Simulation summary

interstitial H at the coincidence interface of tetragonal MoSi2(110) with β-Si3N4(0001) (area per solute 0.53 nm², supercell with 3:1 surface cells, rotation angle 29.9°, in-plane strains in Si3N4 of 3.1% and 2.8%) was studied in RPBE (remark: the same calculation in r2SCAN missed its lab check; an idealized interface, with no sites tried inside the Si3N4; the fracture surfaces are metastable), where its Rice-Wang change in the work of separation per solute atom (negative if embrittling) (solute on the MoSi2 fracture surface) equals 0.07 eV.
Within r2SCAN, N on O's site in amorphous In-Ga-Zn oxide (In:Ga:Zn = 2:3:1) (at an O site originally bonded to Ga at 1.91 Å, Zn at 1.95 Å, Zn at 1.98 Å, In at 2.20 Å) (remark: a learned potential made the glass; not checked against measurements, and a related check on crystals missed; a single hole may be bound too weakly; one site in one model; includes a lasting rearrangement of the glass) is found to have a transition level below conduction band (+1/0) of 0.86 eV and a transition level above valence band (+1/0) of 0.73 eV.
Within HSE06 (relaxed in HSE06), an interstitial N2 molecule in amorphous In-Ga-Zn oxide (In:Ga:Zn = 4:2:3) (averaged over sites adjacent to voids, EF at the CBM, relative to N2 gas) (remark: a learned potential made the glass; not checked against measurements; without dispersion) is found to have a formation energy (charge 0) of 1.71 eV.
Within r2SCAN+rVV10, a free-standing (111) film of 5 cation layers cut from cubic P-43m HfO2 (at +1.5% biaxial strain, bare, held to its symmetry) (remark: the same calculation in HSE06 missed its lab check; keeps its phase only while its symmetry is held; the k-mesh can miss a band edge) is found to have an ionisation energy (from the bulk band edge, polarization's positive face) of 7.59 eV and an ionisation energy (from the bulk band edge, polarization's negative face) of 7.54 eV.
the dissociation of BOC(CH3)(CHC(CH3)(O))* into acac* and B* on Cu(111) (acac: acetylacetonate) was studied in harmonic transition-state theory on r2SCAN+rVV10//rev-vdW-DF2 (remark: the same calculation in rev-vdW-DF2 missed its lab check on barriers), where its log10 of the forward rate constant in s⁻¹ (200 °C) equals -7.2, its log10 of the forward rate constant in s⁻¹ (300 °C) equals -3.7, its log10 of the forward rate constant in s⁻¹ (400 °C) equals -1.3 and its log10 of the backward rate constant in s⁻¹ (300 °C, per site at unit coverages) equals 9.1.
the cyclic adsorbate C(CH2)CHCHCHCH on the Si termination of HfSi(210) (lattice constants a > c > b) was studied in r2SCAN+rVV10//rev-vdW-DF2 (remark: the same calculation in rev-vdW-DF2 missed its lab check), where its adsorption energy (negative if bound) equals -2.63 eV and its formation energy (against CH4(g) and H2(g)) equals 6.20 eV.
The point defect Al_{Ta} in B-ditantalum pentoxide was studied in DD-RSH-CAM, where its transition level above valence band (0/-1) equals 1.68 eV, its transition level below conduction band (0/-1) equals 3.98 eV, its transition level above valence band (-1/-2) equals 2.21 eV and its transition level below conduction band (-1/-2) equals 3.44 eV.
Within r2SCAN+rVV10 with PBEsol's Born charges and ε∞, rutile-structured TiO2 with Ti-site Sn substitution (1 in 8 f.u.) ((001) film at -2% biaxial strain, space group Immm, the ideal rutile cell's axes a ≤ b, single domain at 0 K and fixed strain) (remark: this method missed its lab check; functionals give different space groups; undoped rutile TiO2 comes out much too soft) is found to have a permittivity between fields of ±1 MV/cm (normal to the film) of 166, a polarization induced by 1 MV/cm (normal to the film) of 14.58 μC/cm² and an energy density stored at 1 MV/cm (normal to the film) of 6.45 J/cm³.
wurtzite GaN with Y on 50% of the cation sites (stress-free, one quasi-random Ga24Y24N48 cell, single domain) was studied in PBEsol (remark: not checked against measurements), where its elastic constant C11 equals 181 GPa, its elastic constant C12 equals 119 GPa, its elastic constant C13 equals 111 GPa, its elastic constant C33 equals 154 GPa and its elastic constant C44 equals 63 GPa.
Within RPBE//rev-vdW-DF2, the reaction Al(CH3CH(CH2)CH3)3Cl* + Rh(PF3)2* → Al(CH3CH(CH2)CH3)2Cl* + Rh(CH3CH(CH2)CH3)(PF3)2* on Al/Rh-terminated RhAl(110) (remark: this method puts whole depositions too far uphill; an adsorbate has partly split) is found to have a reaction energy (each species adsorbed separately) of -0.03 eV.
Within PBEsol, the band of the skeletal bend at S bonded to C and three Mo (mixed with the Mo-S stretch of S bonded to C and three Mo; skeletal bend at Mo bonded to 10 Mo and S; one mode per cell) at the reacting site after the step EtSH → SEt* + H* (EtSH dissociates at a bond to H) on pristine Mo(110) (A_cell = 1.1 nm²) (remark: not checked against measurements; the product may have lower forms) is found to have an infrared intensity (per cell, field normal to the surface) of 0.0 km/mol.
Si on Zn's site with added H near the interface of amorphous Al2O3 on amorphous InGaZn4O7 (2.6 Å into the amorphous InGaZn4O7 from interface 1) was studied in r2SCAN (remark: one site in one model; one charge is only metastable; includes a wider rearrangement of the stack; the same calculation in HSE06 missed its lab check), where its transition level above valence band of amorphous InGaZn4O7 (+3/+2) equals 3.61 eV.
the transition state in the aqueous cleavage of the Sn-O bond of Sn(OH)3-OSn(OH)3 (a cluster model of SnO2) by water (3 further explicit waters, in pure water, hydrolysis; at this point: Sn-O breaks) was studied in B3LYP-D4/C-PCM, where its Sn-O distance (bond to the leaving group) equals 3.401 Å and its magnitude of the imaginary frequency equals 30 cm-1.
Within ωB97M-V//ωB97X-D3(BJ), the gas-phase reaction Ru(C2H5)Cp(CO)2 + Si(OH)(NH2)3 → Ru(OSi(NH2)3)Cp(CO)2 + C2H6 (second reactant: a molecular model of a silanol on nitride; surface modeled: silicon nitride) (remark: not checked against measurements) is found to have a reaction enthalpy at 298 K of -3.1 kJ/mol, a Gibbs energy of reaction at 100 °C and 1 bar of 10.1 kJ/mol, a Gibbs energy of reaction at 200 °C and 1 bar of 14.6 kJ/mol, a Gibbs energy of reaction at 300 °C and 1 bar of 19.2 kJ/mol and a Gibbs energy of reaction at 400 °C and 1 bar of 24.0 kJ/mol.
An O atom (bonded to 2 In and 2 Zn; 2.74 Å from the defect) at an O vacancy holding two H (charge 0; as two H on metals; the missing O was bonded to 1 In and 2 Zn; nearest metals Zn at 2.2 Å, In at 2.2 Å, Zn at 2.4 Å, In at 2.9 Å and Zn at 3.2 Å) in amorphous In-Ga-Zn oxide (In:Ga:Zn = 2:1:3) was studied in r2SCAN (remark: such values missed their lab check; a learned potential made the glass), where its quadrupole coupling C_Q of ¹⁷O equals 3.10 MHz and its field-gradient asymmetry η equals 0.60.
Within r2SCAN+rVV10 on rescaled rev-vdW-DF2 geometries, Si in place of one Pd atom 3.9 Å below the Pd(100) surface (remark: the same calculation in rev-vdW-DF2 missed its lab check on pure metals) is found to have a substitution energy (Si taken from solid Si, Pd returned to solid Pd) of -2.05 eV.
Within r2SCAN molecular dynamics, one impact of a neutral 5 eV Ar atom on (0001)-oriented graphite (θi = 60° from the normal, impact parameters b1 = 1.42 Å and b2 = 1.17 Å (both top-layer C), Ts = 0 K) (remark: one trajectory, not a mean) is found to have a greatest depth of the Ar (below the host's highest atom, negative above it) of -2.25 Å and a closest approach of the projectile to any C atom of 2.58 Å.
Within LAK on r2SCAN geometries, an O atom (bonded to 3 In and 1 Zn; 2.26 Å from the defect) at an O vacancy holding one H (charge -1; as H on metal; the missing O was bonded to 3 In and 1 Ga; nearest metals Ga at 1.6 Å, In at 2.2 Å, In at 2.4 Å, In at 2.5 Å and Ga at 3.4 Å) in amorphous 2:1:2 indium-gallium-zinc oxide (remark: such values missed their lab check; a learned potential made the glass; it may ionize in a larger cell; metals trap two of the electrons, and in HSE06 such forms are almost never as stable as charge +1; includes a lasting rearrangement of the glass) is found to have a quadrupole coupling C_Q of ¹⁷O of 2.99 MHz.
Within B3LYP-D4/C-PCM, the intermediate in the aqueous cleavage of the Sn-O bond of Sn(CH3)(OH)2-OSn(OH)2CH3 (a cluster model of a tin-oxo resist) by HF with H3O⁺ (3 further explicit waters, etchant at 1 mol/L, its parts already together, a path on which the metal first binds the new group; at this point: with the bond whole and a new group other than water on the metal) is found to have a Sn-O distance (bond to the leaving group) of 2.266 Å, a Sn-F distance (new bond) of 2.048 Å and an angle between the new bond and the bond to the leaving group of 168 degrees.
single Pd atom on unsupported single-vacancy (SV) graphene, one C removed and the 3 vacancy-edge atoms exchanged for N was studied in rev-vdW-DF2 on r2SCAN+rVV10 geometries (remark: the same calculation in r2SCAN+rVV10 missed its lab check), where its binding energy (at its deepest site, against the free atom, positive if bound) equals 2.62 eV, its energy relative to the free atom (at the transition state for passing through) equals 0.08 eV, its energy relative to an adatom on the pristine sheet (at its deepest site) equals -1.31 eV and its energy relative to an adatom on the pristine sheet (at the transition state for passing through) equals 1.39 eV.
The band of the bend of OH bonded to Si (mixed with the Si-O stretch of OH bonded to Si; motion of the slab's own bonds; the 2nd highest in wavenumber of 4 such; one mode per cell) at the reacting site before the step O-H* + Hf(NEtMe)4 → O-Hf(NEtMe)3* + HNEtMe on amorphous SiO2 surface carrying 4.1 × 10¹⁴ OH/cm² (A_cell = 1.5 nm²) was studied in rev-vdW-DF2 (remark: such values missed their lab check in r2SCAN+rVV10; one small patch, and a learned potential made the glass), where its harmonic wavenumber equals 1039 cm-1.
Within r2SCAN+rVV10, a C atom (bonded to H and 2 N; C-N 1.32 to 1.36 Å) of gaseous 1,2,4-triazole (isolated molecule) is found to have a bond length C-H of 1.08 Å.
Within ωB97M-V/SMD//B3LYP-D4, the aqueous cleavage of the Si-O bond of SiF3-OSi(OSiH3)3 (a cluster model of SiO2) by OH⁻ (3 further explicit waters, etchant at 1 mol/L, associative path) (remark: this method missed its lab check) is found to have an electronic energy of the reactant complex relative to the separated reactants of -31.5 kJ/mol, an electronic energy of the first intermediate relative to the separated reactants (adduct) of -181.5 kJ/mol, an electronic energy of the second transition state relative to the separated reactants (Si-O forms) of -150.4 kJ/mol, an electronic energy of the second intermediate relative to the separated reactants (adduct) of -165.7 kJ/mol, an electronic energy of the third transition state relative to the separated reactants (Si-O breaks and 3 H transfers) of -109.4 kJ/mol and an electronic energy of the product complex relative to the separated reactants of -166.8 kJ/mol.
V_O in a-In-Ga-Zn-O (In:Ga:Zn = 3:1:1) (EF at CBM, ½O2 as reference state, 168-atom structure no. 3) was studied in HISS (remark: a learned potential made the glass; not checked against measurements), where its formation energy at the most stable site (charge +2) equals 2.63 eV and its formation energy at the most stable site (charge 0) equals 2.66 eV.